Calculated properties

rev-vdW-DF2//r2SCAN+rVV10 gives the reaction GaCl3(g) + NH2* → NH(GaCl2)* + HCl(g) (exchange with a surface group; the two bonds swap partners) at a surface In atom on otherwise adsorbate-free InN(10-10) surface (neighbouring N site occupied by H, cell area 1.61 nm²) (remark: not checked against measurements; a lower path may exist; no saddle was found; the surface rearranged as it relaxed) an activation barrier relative to the adsorbed state of 3.59 eV.